Calculated properties

[DFT-r2SCAN] 4H-silicon carbide in P6_3mc, Ag_i center, net magnetization 1 μB (q = 0), 0 μB (q = -1), metastable geometry for q = 0 (remark: one charge is never the lowest (negative U); this method missed its lab check): transition level above valence band (0/-1) = 1.72 eV, transition level below conduction band (0/-1) = 0.88 eV
[transition-state theory on optB88-vdW//r2SCAN+rVV10] a-SiO2 slab with 4.1 surface OH per nm², reaction [CHO2]* + HfCp(NMe2)3 → NMe2* + [CHO2]Hf(C5H5)(NMe2)2 (HfCp(NMe2)3 = (cyclopentadienyl)tris(dimethylamido)hafnium) at a full inhibitor layer of HCOOH (bound by HCOOH + OH* → CHO2* + H2O; 4.1 per nm²), cell footprint 1.45 nm², gas pressure set to 10 Pa (remark: not checked against measurements; one patch of a glass that a learned potential made; the slab has a lower form; with estimated vibrations): log10 of the net rate per site in s⁻¹, ignoring competing reactions (150 °C) = -14.4, log10 of the net rate per site in s⁻¹, ignoring competing reactions (250 °C) = -12.8, log10 of the net rate per site in s⁻¹, ignoring competing reactions (350 °C) = -11.7
[HSE06 on r2SCAN geometries] amorphous indium gallium zinc oxide with an atomic ratio of In:Ga:Zn = 2:1:1, O atom (bonded to 1 In, 1 Ga and 1 Zn at 1.84 to 2.01 Å), defect-free quenched configuration #5 (remark: such values missed their lab check; a learned potential made the glass): quadrupole coupling C_Q of ¹⁷O = 5.95 MHz
[rev-vdW-DF2] SiH2CH3 on W(110) (remark: this method missed its lab check): formation energy (against CH4(g), SiH4(g) and H2(g)) = -2.22 eV
[transition-state theory on r2SCAN+rVV10] bare (100) face of TiN, reaction Mo(C6H6)2 → C12H11Mo* + H* (by C-H scission, on the surface's metal atoms), cell footprint 1.16 nm², gas pressure set to 10 Pa (remark: this method missed its lab check on sticking probabilities; a structure isn't fully relaxed): log10 of the net rate per site in s⁻¹, ignoring competing reactions (150 °C) = -3.0, log10 of the net rate per site in s⁻¹, ignoring competing reactions (250 °C) = -2.4, log10 of the net rate per site in s⁻¹, ignoring competing reactions (350 °C) = -1.9, log10 of the net rate per site in s⁻¹, ignoring competing reactions (450 °C) = -1.6
[PBEsol ΔSCF on r2SCAN+rVV10 geometries] bare monoclinic ZrO2(-111), C atom (in C2H6N; bonded to 3 H and N; 1.5 Å above the adsorbate-free surface's top heavy atom) of the adsorbed product of the step SiMe3(NMe2) → SiMe3* + NMe2*, coverage 0.75 per nm² (remark: not checked against measurements; the product may have lower forms): core-level C 1s binding-energy shift (relative to C bonded to 3 H and N in gaseous SiMe3(NMe2)) = -1.19 eV
[ωB97M-V//r2SCAN+rVV10] amorphous Al2O3 with 7.2 OH per nm², reaction Hf(OtBu)4 → Hf(OtBu)3* + OtBu* (Hf(OtBu)4 = tetrakis(tert-butoxo)hafnium), 2.22 nm² cell (remark: r2SCAN+rVV10 missed its lab check on barriers; one patch of a glass that a learned potential made; the saddle may be that of another motion; the slab has a lower form): transition-state energy (relative to the separated reactants) = -1.42 eV
[LAK on r2SCAN geometries] In-Ga-O in the amorphous phase (In:Ga at. ratio 3:1), In atom (with a share of the trapped electrons; neighbours O at 2.12, 2.12, 2.20 and 2.30 Å; nearest metal In at 2.84 Å; 4.92 Å from the defect) at interstitial H (charge -1; as a hydroxyl; nearest metals In at 2.6 Å, In at 2.7 Å, In at 2.8 Å, In at 2.9 Å and In at 3.1 Å) (remark: such values missed their lab check, which had only other elements; a learned potential made the glass; it may ionize in a larger cell; metals trap two of the electrons, and in HSE06 such forms are almost never as stable as charge +1): quadrupole coupling C_Q of ¹¹⁵In = -203 MHz, field-gradient asymmetry η = 0.15
[CCSD(T)//PBE0-D3(BJ)] the gas-phase reaction SnH2(NMe2)2 → SnH(NMe2)2 + H: bond dissociation enthalpy at 298 K = 296.6 kJ/mol
[DFT-PBEsol] Y,Sc-codoped polar orthorhombic (Pca2_1) HfO2 with Y on 6.25% and Sc on 6.25% of the cation sites and compensating vacancies on 3.12% of the O sites, zero stress, one Hf28Y2Sc2O62 special quasirandom structure (SQS) (remark: not checked against measurements): Hill bulk modulus = 210 GPa, Hill shear modulus = 96 GPa
[r2SCAN+rVV10] single K atom on freestanding monolayer 1H-MoSe2 with a V_Mo defect, at the highest point of the minimum-energy path through the sheet: distance from the sheet's mid-plane = 1.81 Å, Bader charge of K = 0.76 e, Hirshfeld moment of K = 0.00 μB, net spin moment = 1 μB, shortest K-Se distance = 2.73 Å, deformation energy of the sheet = 2.38 eV
[RPBE//rev-vdW-DF2] CH3CH2CH2* → CH3CHCH2* + H* on the Al-terminated θ-CuAl2(001) surface (remark: not checked against measurements): reaction energy (each species adsorbed separately) = 0.42 eV
[PBEsol on rescaled r2SCAN geometries] scandium trialuminide (Al3Sc) in Pm-3m, interstitial He (He_i) diffusion (remark: not checked against measurements): migration barrier for diffusion in three dimensions (without zero-point energy) = 1.02 eV, migration barrier for diffusion in three dimensions (with zero-point energy from r2SCAN) = 0.97 eV
[CCSD(T)//ωB97X-D3(BJ)] gas-phase dissociative electron attachment e⁻ + GaMe2(NMe2) → GaMe(NMe2)⁻ + CH3 (remark: not checked against measurements): thermochemical threshold energy at 0 K = 2.02 eV
[RPBE//rev-vdW-DF2] β-Mo2N(001) surface reaction MoNF(ad) + H(ad) → MoN(ad) + HF(ad) (Mo/N termination) (remark: this method puts whole depositions too far uphill): reaction energy (each species adsorbed separately) = 2.19 eV
[DFT-r2SCAN] amorphous InGaZnO4 of low density (5.24 g/cm³), Ga atom (bonded to 4 O; 2.91 Å from the defect) at an O vacancy (charge 0; the missing O was bonded to 2 In and 1 Ga; nearest metals In at 1.7 Å, In at 1.8 Å, Ga at 2.2 Å, Ga at 2.9 Å and In at 3.4 Å) (remark: such values missed their lab check; a learned potential made the glass; the sign means little, as η is near 1): quadrupole coupling C_Q of ⁷¹Ga = 10.9 MHz, field-gradient asymmetry η = 0.95